Formula; Symmetry; Method; Modulus of rigidity [GPa]; Young's modulus of elasticity [GPa]; Poisson's ratio; ρ [g/cm³]; Bulk modulus B [GPa]; Universal anisotropy factor A_U
Mg-Rh-In compound Mg4RhIn3; P4/mmm; r2SCAN meta-GGA; 19.9; 53.6; 0.34; 5.52; 55.5; 2.0
cesium silver cadmium telluride (CsAgCdTe2); I-4m2; r²SCAN+rVV10; 9.6; 25.7; 0.33; 6.10; 25.2; 1.1
Sr-Cu-In compound SrCuIn3; I4mm; r2SCAN meta-GGA; 26.5; 68.1; 0.29; 6.61; 52.8; 0.47
AlSiAs3; Pnma; r2SCAN meta-GGA; 53.7; 130; 0.21; 4.56; 73.2; 0.16